Sc5BiSe4 (Immm); PBEsol; formation enthalpy -1.46 eV per atom